First-principles data

Crystal, System, Functional, Remark, Result
α-cristobalite SiO2(101) surface with 4.9 single silanol groups/nm², "reaction O-Ta(NMe2)4* + H2S → O-Ta(NMe2)3(SH)* + HNMe2 (co-reactant's ligand exchange; following O-H* + Ta(NMe2)5 → O-Ta(NMe2)4* + HNMe2; the grafted Ta is bonded to one O of the surface), computational cell spanning 1.63 nm^2", transition-state theory on HSE06-D3(BJ)//r2SCAN+rVV10 with a ωB97M-V cluster correction, r2SCAN+rVV10 missed its lab check on barriers; a lower path may exist, log10 of the rate constant (s⁻¹) for reaction from the adsorbed state at 300 °C 9.5; log10 of the rate constant (s⁻¹) for reaction from the adsorbed state at 400 °C 9.7
OH-terminated anatase TiO2(001) with 4.7 terminal OH groups per nm², "reaction O-H* + GaMe3 → O-GaMe2* + CH4 (first ligand exchange), 1.28 nm² simulation cell", transition-state theory on ωB97M-V//r2SCAN+rVV10, r2SCAN+rVV10 missed its lab check on barriers, log10 of the rate constant in s⁻¹ from the adsorbed state at 300 °C 6.7; log10 of the rate constant in s⁻¹ from the adsorbed state at 400 °C 7.5
"fluorinated wurtzite ZnO(10-10), with 11.9 F per nm²", "ligand transfer F* + TiBr4 → Br* + TiFBr3, which hands Br to a top Zn atom (originally bonded to 4 F and 1 O), 1.34 nm² cell", transition-state theory on r2SCAN+rVV10, "this method missed its lab check on barriers; a higher saddle may lie on the way; a ligand has nearly transferred in the adsorbed state; a lower path may exist; the barrier may be largely the molecule's release from another site; the surface is metastable, as it has a lower form", log10 of the rate constant (s⁻¹) from the adsorbed state at 150 °C 1.9; log10 of the rate constant (s⁻¹) from the adsorbed state at 250 °C 4.2; log10 of the rate constant (s⁻¹) from the adsorbed state at 350 °C 5.7
dimerized silicon (100)-(2×1) with one Si–H bond per dimer atom, "reaction Si-H* + Al(iBu)3 → Si-Al(iBu)2* + isobutane (ligand exchange on a hydrogen-ended surface), computational cell spanning 1.18 nm^2", transition-state theory on HSE06-D3(BJ)//r2SCAN+rVV10, not checked against measurements; crowded by its periodic images, log10 of the rate constant (s⁻¹) for reaction from the adsorbed state at 100 °C 0.3; log10 of the rate constant (s⁻¹) for reaction from the adsorbed state at 200 °C 2.9; log10 of the rate constant (s⁻¹) for reaction from the adsorbed state at 300 °C 4.7; log10 of the rate constant (s⁻¹) for reaction from the adsorbed state at 400 °C 5.9
amorphous Si3N4 with NH2 and NH surface densities of 4.3 and 4.3 nm⁻², "etch step (*N)Si(OH)3 + H2O(g) → *NH + Si(OH)4(g) (H2O breaking the last Si-N back bond; once the site has reacted with 2 H2O), Si center with bond distances of 1.62, 1.64 and 1.64 Å to O and 1.75 Å to N before reaction, 1.75 Å bond cleaved, 1.16 nm² simulation cell", transition-state theory on HSE06-D3(BJ)//r2SCAN+rVV10, "r2SCAN+rVV10 missed its lab check on barriers; its edge-sharing tetrahedra may be unusually reactive; one patch of a glass that a learned potential made; one site of one small amorphous model; the surface is metastable, as it has a lower form", log10 of the rate constant in s⁻¹ for reaction from the adsorbed state at 25 °C -16.3; log10 of the rate constant in s⁻¹ for reaction from the adsorbed state at 250 °C -4.1; log10 of the rate constant in s⁻¹ for reaction from the adsorbed state at 600 °C 2.4
"hydroxylated monoclinic HfO2(-111), with 2.3 terminal OH and 2.3 bridging OH per nm²", "reaction O-H* + O-Zr(C5H5)(NMe2)2* → (O)2Zr(C5H5)(NMe2)* + HNMe2 (later ligand exchange; following O-H* + ZrCp(NMe2)3 → O-Zr(C5H5)(NMe2)2* + HNMe2; the grafted Zr is bonded to two O of the surface), 1.31 nm² cell", transition-state theory on rev-vdW-DF2//r2SCAN+rVV10, r2SCAN+rVV10 missed its lab check on barriers; a higher saddle may lie on the way; the products lie above the transition state, "log10 of the rate coefficient for crossing the barrier, in s⁻¹, at 100 °C 0.1; log10 of the rate coefficient for crossing the barrier, in s⁻¹, at 200 °C 2.9; log10 of the rate coefficient for crossing the barrier, in s⁻¹, at 300 °C 4.8; log10 of the rate coefficient for crossing the barrier, in s⁻¹, at 400 °C 6.0"
"Ta2O5 (amorphous, OH coverage 4.7 nm⁻²)", "reaction O-TiCl3* + H2O → O-TiCl2(OH)* + HCl (co-reactant's ligand exchange; following O-H* + TiCl4 → O-TiCl3* + HCl; the grafted Ti is bonded to two O and one OH of the surface), computational cell spanning 1.27 nm^2", transition-state theory on HSE06-D3(BJ)//r2SCAN+rVV10, r2SCAN+rVV10 missed its lab check on barriers; a higher saddle may lie on the way; one patch of a glass that a learned potential made; the barrier may be largely the molecule's release from another site; the products lie above the transition state, log10 of the rate constant (s⁻¹) for reaction from the adsorbed state at 400 °C 5.3
4H-SiC(000-1) with single-bilayer steps and hydrogen passivation everywhere but the reaction site, "reaction BH2* → BH* + H* (decomposition of an adsorbed fragment; the group's H moves to a surface Si atom that is two bonds from its site) at two neighbouring atoms of a step's edge (Si-BH2 and bare Si), 2.62 nm² simulation cell", transition-state theory on HSE06-D3(BJ)//r2SCAN+rVV10, r2SCAN+rVV10 missed its lab check on barriers; a higher saddle may lie on the way, "log10 of the rate coefficient for crossing the barrier, in s⁻¹, at 1100 °C 10.5; log10 of the rate coefficient for crossing the barrier, in s⁻¹, at 1350 °C 10.8; log10 of the rate coefficient for crossing the barrier, in s⁻¹, at 1600 °C 11.1"
otherwise adsorbate-free InSb(110) surface, "reaction Cl* + H* → HCl(g) (recombinative desorption) at two bonded surface atoms (In-Cl and Sb-H), 1.80 nm² simulation cell", transition-state theory on HSE06-D3(BJ)//r2SCAN+rVV10, r2SCAN+rVV10 missed its lab check on barriers, "log10 of the rate coefficient for crossing the barrier, in s⁻¹, at 300 °C 2.8; log10 of the rate coefficient for crossing the barrier, in s⁻¹, at 400 °C 4.3; log10 of the rate coefficient for crossing the barrier, in s⁻¹, at 500 °C 5.4"
"hydroxylated bixbyite In2O3(111), with 3.4 bridging OH per nm²", "reaction OH* + H2O2 → OOH* + H2O (surface group's replacement), 1.78 nm² cell", transition-state theory on RPBE//r2SCAN+rVV10, not checked against measurements; a higher saddle may lie on the way; the barrier may be largely the molecule's release from another site; the products lie above the transition state; the saddle may be that of another motion; this method's largest rise lies between other states, log10 of the rate constant in s⁻¹ from the adsorbed state at 100 °C 8.7; log10 of the rate constant in s⁻¹ from the adsorbed state at 200 °C 9.7; log10 of the rate constant in s⁻¹ from the adsorbed state at 300 °C 10.3; log10 of the rate constant in s⁻¹ from the adsorbed state at 400 °C 10.8
(110) face of GaAs with no preadsorbed species, "etch step *GaF2 + HF(g) → *GaF2-F + H (on 1 As), where F is shared with Ga (HF splitting its H-F bond; once the site has reacted with 2 HF), lateral cell size: 1.35 nm²", transition-state theory on r2SCAN+rVV10, not checked against measurements; a barrierless path may exist; the molecule first splits at other atoms, "lg k, k in s⁻¹, from an intermediate at 25 °C 4.2; lg k, k in s⁻¹, from an intermediate at 250 °C 7.6; lg k, k in s⁻¹, from an intermediate at 600 °C 9.4"
hydroxylated hexagonal La2O3(0001) (10.0 OH nm⁻²), "reaction O-H* + O-Ti(NMe2)3* → (O)2Ti(NMe2)2* + HNMe2 (later ligand exchange; following O-H* + Ti(NMe2)4 → O-Ti(NMe2)3* + HNMe2; the grafted Ti is bonded to one O and one OH of the surface), 1.20 nm² simulation cell", transition-state theory on r2SCAN+rVV10, this method missed its lab check on barriers, "log10 of the rate coefficient for crossing the barrier, in s⁻¹, at 100 °C 11.6; log10 of the rate coefficient for crossing the barrier, in s⁻¹, at 200 °C 11.8; log10 of the rate coefficient for crossing the barrier, in s⁻¹, at 300 °C 12.0; log10 of the rate coefficient for crossing the barrier, in s⁻¹, at 400 °C 12.1"
otherwise H-covered Ge(001)-2×1, "reaction SiCl3* + H* → SiCl2* + HCl(g) (elimination from an adsorbed fragment; the group's Cl leaves with the other site's H, and its Si atom bonds to that site) at the two atoms of one dimer (Ge-SiCl3 and Ge-H), 2.56 nm² cell", transition-state theory on rev-vdW-DF2//r2SCAN+rVV10, not checked against measurements, "log10 of the rate coefficient for crossing the barrier, in s⁻¹, at 300 °C -6.7; log10 of the rate coefficient for crossing the barrier, in s⁻¹, at 400 °C -3.6; log10 of the rate coefficient for crossing the barrier, in s⁻¹, at 500 °C -1.3"
amorphous-state AlOF, "ligand transfer F* + Ga(NMe2)3 → NMe2* + GaF(NMe2)2, which hands NMe2 to a top Al atom (originally bonded to 4 F and 2 O), in-plane supercell area: 1.39 nm2", transition-state theory on rev-vdW-DF2//r2SCAN+rVV10, r2SCAN+rVV10 missed its lab check on barriers; a higher saddle may lie on the way; a lower path may exist; one site of one small amorphous model; the barrier may be largely the molecule's release from another site; the starting site has a lower form, log10 of the rate constant (s⁻¹) from the adsorbed state at 150 °C -27.1; log10 of the rate constant (s⁻¹) from the adsorbed state at 250 °C -19.8; log10 of the rate constant (s⁻¹) from the adsorbed state at 350 °C -14.7
bare bixbyite Y2O3(111), "ligand transfer O* + NbCl5 → O-NbCl4* + Cl*, which hands Cl to a top Y atom (originally bonded to 5 O), 1.94 nm² cell", transition-state theory on HSE06-D3(BJ)//r2SCAN+rVV10, not checked against measurements; a higher saddle may lie on the way; the ligand ends on another atom, log10 of the rate constant (s⁻¹) from the adsorbed state at 150 °C -6.0; log10 of the rate constant (s⁻¹) from the adsorbed state at 250 °C -2.4; log10 of the rate constant (s⁻¹) from the adsorbed state at 350 °C 0.0
H-covered AlN(0001), "reaction N2H4(g) + H* → N2H3* + H2(g) (exchange with a surface group; the molecule's H atom bonds to the surface group's H atom, and the rest of the molecule stays on the surface) at a surface Al atom, H on three top atoms in four, 1.00 nm² cell", transition-state theory on rev-vdW-DF2//r2SCAN+rVV10, not checked against measurements, log10 of the rate constant (s⁻¹) for reaction from the adsorbed state at 1100 °C 11.6; log10 of the rate constant (s⁻¹) for reaction from the adsorbed state at 1350 °C 11.8; log10 of the rate constant (s⁻¹) for reaction from the adsorbed state at 1600 °C 12.0